DFT results

Task: estimate the TPSS result for a S dopant on an As site (S_As) in Ga₃NPAs (space group Cm) (doped with 16.7% sulfur).
Answer: density of states within about 0.4 eV of the Fermi level 0.080 states/eV per atom

Task: estimate the DFT (PBE) result for a neutral Sn vacancy (site 2 of 4) in SnGe (space group P3m1) (32-atom cell).
Answer: density of states within about 0.4 eV of the Fermi level 0.307 states/eV per atom